Relaxed structures from a DFT study of interstitial C in Ga3AlAs4 (P-43m)

They can include metastable forms and reference structures, such as a clean host or a free molecule. Learned potentials proposed many of the starting structures, and made any amorphous part.

A periodic cell (Al6As24CGa18, charge +4), relaxed in DD-RSH-CAM with forces of up to 0.25 eV/Å left:
49
Lattice="-5.6712 -5.6712 5.6712 -5.6712 5.6712 5.6712 -5.6712 0 -11.3425" pbc="T T T"
Ga -8.454 0.089 -8.555
As -9.834 4.136 -7.161
As -9.894 -1.281 -7.112
As -7.037 1.387 -7.077
Ga -8.328 -2.619 -5.864
Al -11.343 0.052 -5.667
Ga -8.488 2.754 -5.656
C -11.253 -4.121 -5.567
Al -5.637 0.016 -5.644
As -9.981 -4.029 -4.313
As -7.059 -1.388 -4.219
As -12.784 -1.283 -4.215
As -9.919 1.395 -4.246
Ga -3.07 -0.305 -3.051
Ga -8.502 0.015 -2.837
Ga -11.329 2.759 -2.82
Ga -5.689 2.814 -2.797
Ga -11.515 -2.628 -2.677
As -7.114 -4.239 -1.463
As -9.872 -1.396 -1.386
As -12.74 1.381 -1.375
As -7.1 1.407 -1.419
As -9.985 4.224 -1.397
As -4.294 -1.471 -1.347
Ga -8.5 -2.874 -0.003
Al -11.312 0 0.028
Al -5.712 0.001 -0.021
Ga -8.506 2.807 -0.007
As -12.723 -1.47 1.357
As -7.134 -1.407 1.4
As -9.913 1.411 1.414
As -4.278 1.378 1.383
As -7.03 4.221 1.398
As -9.911 -4.226 1.452
Ga -5.476 -2.622 2.673
Ga -8.512 0.015 2.833
Ga -11.328 2.806 2.806
Ga -5.683 2.763 2.832
Ga -14.009 -0.264 2.991
As -9.948 -1.39 4.227
As -7.093 1.391 4.248
As -6.844 -3.977 4.522
Al -11.387 0.013 5.635
Ga -8.524 2.747 5.656
Al -5.688 5.17 5.666
Ga -8.694 -2.615 5.883
As -9.98 1.38 7.074
As -7.178 4.126 7.172
Ga -8.559 0.092 8.556

A periodic cell (Al6As24CGa18, charge +3, net moment 1 μB), relaxed in DD-RSH-CAM with forces of up to 0.17 eV/Å left:
49
Lattice="-5.6712 -5.6712 5.6712 -5.6712 5.6712 5.6712 -5.6712 0 -11.3425" pbc="T T T"
Ga -8.428 0.098 -8.541
As -9.784 4.046 -7.212
As -9.899 -1.277 -7.105
As -6.967 1.377 -7.072
Ga -8.375 -2.623 -5.796
Al -11.342 0.069 -5.663
C -11.333 -4.513 -5.65
Al -5.569 0.011 -5.601
Ga -8.425 2.732 -5.647
As -10.065 -3.993 -4.404
As -7.052 -1.358 -4.214
As -12.779 -1.281 -4.22
As -9.908 1.407 -4.235
Ga -2.788 -0.065 -2.767
Ga -8.491 0.031 -2.804
Ga -11.311 2.748 -2.757
Ga -5.679 2.838 -2.806
Ga -11.456 -2.64 -2.723
As -7.156 -4.233 -1.506
As -9.885 -1.383 -1.372
As -4.254 -1.436 -1.38
As -7.08 1.438 -1.395
As -9.941 4.269 -1.42
As -12.77 1.387 -1.342
Ga -8.502 -2.865 0.006
Al -11.331 -0.004 0.045
Al -5.678 -0.003 -0.03
Ga -8.505 2.854 0.002
As -12.753 -1.436 1.396
As -7.118 -1.385 1.389
As -9.924 1.437 1.405
As -4.231 1.382 1.354
As -7.063 4.262 1.43
As -9.845 -4.237 1.519
Ga -5.543 -2.639 2.734
Ga -14.218 -0.056 2.775
Ga -8.515 0.032 2.816
Ga -5.687 2.747 2.768
Ga -11.324 2.838 2.816
As -9.953 -1.357 4.227
As -7.096 1.409 4.247
As -6.928 -3.994 4.439
Al -11.439 0.01 5.614
Ga -8.588 2.724 5.658
Al -5.69 4.893 5.663
Ga -8.631 -2.625 5.807
As -10.041 1.372 7.086
As -7.227 4.033 7.226
Ga -8.572 0.101 8.552

A periodic cell (Al6As24CGa18), relaxed in DD-RSH-CAM with forces of up to 0.15 eV/Å left:
49
Lattice="-5.6712 -5.6712 5.6712 -5.6712 5.6712 5.6712 -5.6712 0 -11.3425" pbc="T T T"
As -7.101 -1.416 -9.887
As -7.134 1.415 -6.976
C -9.803 -1.345 -6.033
Al -5.71 -0.029 -5.585
Ga -8.53 2.874 -5.571
Al -11.335 5.649 -5.64
Ga -8.714 -2.841 -5.392
Al -11.061 0.006 -5.439
As -12.684 -1.395 -4.221
As -7.098 -1.437 -4.15
As -4.24 1.391 -4.247
As -10.004 -4.389 -4.064
As -9.912 1.569 -4.029
Ga -14.109 -0.007 -2.777
Ga -2.797 -0.005 -2.821
Ga -5.642 2.802 -2.839
Ga -11.384 -2.855 -2.741
Ga -8.491 0.027 -2.748
Ga -11.415 2.911 -2.653
As -4.18 -1.45 -1.394
As -15.571 -1.409 -1.383
As -9.974 -1.381 -1.369
As -7.041 1.424 -1.358
As -12.891 1.515 -1.272
As -9.926 4.257 -1.276
Ga -8.532 -2.828 -0.009
Al -5.597 -0.011 -0.005
Al -11.381 0.063 0.047
Ga -8.482 2.816 0.069
As -4.211 1.59 1.247
As -7.035 -1.459 1.369
As -7.043 4.244 1.445
As -12.73 -1.403 1.467
As -9.884 1.397 1.465
Ga -5.625 -3.133 2.552
Ga -2.763 0.278 2.644
Ga -8.386 -0.005 2.831
Ga -14.163 -0.07 2.945
Ga -11.305 2.814 2.887
Ga -5.614 2.825 2.852
As -4.485 -1.252 3.527
As -7.009 -4.254 4.242
As -9.882 -1.401 4.154
As -6.878 1.296 4.302
As -12.745 1.404 4.296
Ga -8.399 -2.703 5.564
Al -11.322 -0.093 5.607
Ga -8.376 2.769 5.619
As -9.78 1.22 6.916

A periodic cell (Al6As24CGa18), relaxed in DD-RSH-CAM with forces of up to 0.17 eV/Å left:
49
Lattice="-5.6712 -5.6712 5.6712 -5.6712 5.6712 5.6712 -5.6712 0 -11.3425" pbc="T T T"
As -7.131 1.382 -6.989
C -9.817 -1.354 -6.018
Al -5.69 -0.028 -5.582
Ga -8.53 2.854 -5.591
Ga -8.621 -2.775 -5.392
Al -11.13 -0.063 -5.402
As -12.686 4.243 -4.266
As -12.758 -1.408 -4.178
As -4.24 1.401 -4.237
As -9.973 -4.326 -4.11
As -7.035 -1.425 -4.106
As -9.907 1.522 -4.066
Ga -14.141 0.017 -2.756
Ga -2.8 -0.009 -2.822
Ga -5.644 2.819 -2.834
Ga -11.4 -2.863 -2.75
Ga -8.481 0.02 -2.746
Ga -11.38 2.892 -2.682
As -4.161 -1.455 -1.379
As -15.572 -1.416 -1.389
As -9.993 -1.381 -1.391
As -7.035 1.428 -1.361
As -12.864 1.524 -1.281
As -9.918 4.265 -1.298
Ga -8.564 -2.834 -0.043
Al -16.965 0 0.012
Al -5.598 -0.017 -0.011
Al -11.376 0.059 0.047
Ga -8.477 2.826 0.061
As -7.097 -1.443 1.309
As -4.209 1.539 1.285
As -7.033 4.242 1.45
As -12.742 -1.408 1.453
As -9.881 1.405 1.458
Ga -5.75 -3.06 2.56
Ga -2.712 0.194 2.62
Ga -8.397 -0.005 2.824
Ga -14.167 -0.048 2.916
Ga -11.279 2.805 2.914
Ga -5.614 2.809 2.859
As -4.451 -1.255 3.522
As -9.886 -1.388 4.178
As -7.037 -4.254 4.259
As -6.885 1.275 4.31
As -12.747 1.397 4.296
Ga -8.436 -2.723 5.594
Al -11.313 -0.064 5.638
Ga -8.367 2.766 5.638
As -9.823 1.3 6.985
